[r2SCAN+rVV10] wurtzite-phase AlN(0001) layer between two tungsten (110) contacts held at the same potential, 8 cation planes thick, bcc W strained to fit the film, abrupt single-domain model, polarized from bottom to top, with one N vacancy in the layer of cation plane 5 from the bottom, one per 42 Å², neutral cell, planes counted from the interface that the polarization points away from (remark: not checked against measurements): Fermi-level density of states of cation layer 1 = 0.011 per eV per cation, Fermi-level density of states of cation layer 2 = 0.00095 per eV per cation, Fermi-level density of states of cation layer 3 = 0.00014 per eV per cation, Fermi-level density of states of cation layer 4 = 4.9e-05 per eV per cation, Fermi-level density of states of cation layer 5 = 0.00021 per eV per cation, Fermi-level density of states of cation layer 6 = 0.00048 per eV per cation
[HISS] hexagonal La2O3 [P-3m1], Sb on La's site, net spin 0 μB at charge +2 and 1 μB at charge +1, in a metastable form at charge +1 (remark: one charge is never the lowest (negative U); this method missed its lab check): ε(+2/+1) − Ev = 4.02 eV, Ec − ε(+2/+1) = 1.87 eV
[r2SCAN+rVV10] one Cr atom adsorbed on 2% biaxially tensile-strained free-standing pristine graphene, adatom at its adsorption site, supercell with 72 sheet atoms: adatom-side work function = 4.11 eV
[HSE06 on r2SCAN geometries] amorphous In-Ga-Zn oxide (In:Ga:Zn = 5:1:6), O atom (bonded to 1 In and 3 Zn; 2.73 Å from the defect) at two interstitial H from a split H2 (charge 0; as one H on metal and a hydroxyl; the metals nearest to either H are Zn at 1.7 Å, Zn at 1.8 Å, In at 2.7 Å, Zn at 2.7 Å and Zn at 2.7 Å) (remark: such values missed their lab check; a learned potential made the glass): ¹⁷O C_Q = -2.68 MHz